Simulation summary

At the r2SCAN level, rock salt BaSe(001) surface (13.3 Å thick) shows a surface energy per unit area of 0.34 J/m2.

At the PBE+D4 level, AlGaO₃(112̄0) surface (space group No. 161) (7.3 Å thick) (remark: doubtful: it includes the strain energy of another functional's geometry) shows a surface energy per unit area of 2.02 J/m2.